Calculated properties

formula & space group & system & method & remark & result \\
\hline
amorphous-phase InGaZnO$_{4}$ & - & O atom (of a hydroxyl; neighbours Zn at 2.02 Å (which has 5 O), Zn at 2.14 Å (4 O), In at 2.40 Å (6 O); H at 0.989 Å; 0.99 Å from the defect) at interstitial H (charge -1; as a hydroxyl; nearest metals Zn at 2.4 Å, Zn at 2.4 Å, Zn at 2.5 Å, In at 2.7 Å and Ga at 2.8 Å) & LAK on r²SCAN geometries & such values missed their lab check; a learned potential made the glass; metals trap two of the electrons, and in HSE06 such forms are almost never as stable as charge +1; includes a lasting rearrangement of the glass & ¹⁷O quadrupole coupling constant (C_Q) -4.58 MHz; quadrupole asymmetry parameter η 0.13 \\
gaseous Ge2H6 & - & name: digermane & PBE0-D3(BJ)//ωB97X-D3(BJ) & - & vertical ionization energy 10.22 eV \\
the gas-phase reaction NiI2 + SiH4 → NiHI + SiH3I & - & - & ωB97M-V//PBE0-D3(BJ) & not checked against measurements & enthalpy of reaction at 298 K 86.6 kJ mol⁻¹; reaction free energy at 298 K and 1 bar 76 kJ mol⁻¹; reaction free energy at 500 K and 1 bar 67 kJ mol⁻¹; reaction free energy at 700 K and 1 bar 57 kJ mol⁻¹ \\
In/La co-substituted wurtzite AlN with cation-site fractions of 12.5% In and 12.5% La & - & stress-free, one quasi-random Al36In6La6N48 cell & DFT-LDA & not checked against measurements & a lattice parameter 3.239 Å; c 5.174 Å \\
gaseous Co(iPr-amd) & - & name: (N,N'-diisopropylacetamidinato)cobalt & B2GP-PLYP-D3(BJ)//ωB97X-D3(BJ) & not checked against measurements; spin-contaminated; an electronic state is unsure & vertical ionization energy 5.67 eV; adiabatic ionization energy 5.45 eV; VEA 0.42 eV \\
gas-phase silylation MoHCp(CO)3 + SiH4 → Mo(SiH3)Cp(CO)3 + H2 & - & - & PW6B95-D3(BJ)//ωB97X-D3(BJ) & not checked against measurements & ΔH$_{rxn}$ at 298 K -34.2 kJ mol⁻¹ \\
YNi$_{2}$Al$_{3}$ & P6/mmm & r2SCAN structure & r2SCAN meta-GGA & - & resistivity–mean free path product for transport along a, constant-λ approximation 19.2 ×10⁻¹⁶ Ω m²; ρλ along the c axis at constant λ 14.1 ×10⁻¹⁶ Ω m²; resistivity-mean free path product ρλ in the constant-λ approximation (from the orientationally averaged conductivity) 17.1 ×10⁻¹⁶ Ω m² \\
step BH$_{3}$* + Br* → BH$_{2}$* + HBr* on Mo(110) with a preadsorbed Br coverage of 6.2 nm⁻² & - & 1.12 nm² cell & rev-vdW-DF2 & the barrier may be too high, as the path starts above the reactants' lowest state & d(B–H) at the transition state for the bond being cleaved 1.52 Å; H–Br distance in the transition state, forming bond 1.76 Å; TS imaginary mode frequency with a frozen slab (absolute value) 620 1/cm; Bader charge on the adsorbate in the transition state (net) -0.95 e; ZPE correction to the forward barrier -0.16 eV \\
SiH$_{2}$Cl$_{2}$ + AlI$_{3}$ → SiHCl$_{2}$I + AlHI$_{2}$ (gas-phase ligand exchange) & - & - & ωB97M-V//ωB97X-D3(BJ) & not checked against measurements & ΔH‡ (298 K, singlet path, vs. separated reactants) 75.0 kJ mol⁻¹ \\
elementary step BHN(C(CH$_{3}$)(NCH$_{3}$))(CH$_{3}$)* → BH* + Me-amd* on the (111) surface of copper & - & Me-amd: N,N'-dimethylacetamidinate & harmonic transition-state theory on rev-vdW-DF2 & this method missed its lab check on barriers & log10(k$_{f}$/s⁻¹) at 200 °C 1.6; log10(k$_{f}$/s⁻¹) at 300 °C 3.6; log10(k$_{f}$/s⁻¹) at 400 °C 5.1; log10 of the reverse rate constant in s⁻¹ at 300 °C, per site at unit coverages 10.2 \\
non-crystalline HfO$_{2}$ with 6.7 surface OH groups per square nanometer & - & reaction [C3H7O]* + HfCp(NMe2)3 → NMe2* + [C3H7O]Hf(C5H5)(NMe2)2 (HfCp(NMe2)3 = (cyclopentadienyl)tris(dimethylamido)hafnium) at a full inhibitor layer of isopropanol (bound by iPrOH + OH* → C3H7O* + H2O; 5.0 per nm²), less one molecule per cell,, 1.19 nm² cell, gas at 10 Pa & transition-state theory on r²SCAN+rVV10 & not checked against measurements; from a constrained structure, not a true saddle; one patch of a glass that a learned potential made; with estimated vibrations & Arrhenius activation energy of the surface reaction starting from the adsorbed state at 250 °C 4.10 eV; log10 of the first-order pre-exponential factor for reaction of the adsorbed species in s⁻¹ at 250 °C 8.1; log k (base 10, k in s⁻¹) for the surface reaction from the adsorbed state at 250 °C -31.4; log10 of the reactive uptake coefficient at 250 °C -45.0 \\
gaseous Ir(CO)(PMe3)⁺ & - & singlet, cation of: carbonyl(trimethylphosphine)iridium & ωB97X-D3(BJ) & - & zero-point vibrational energy 3.392 eV \\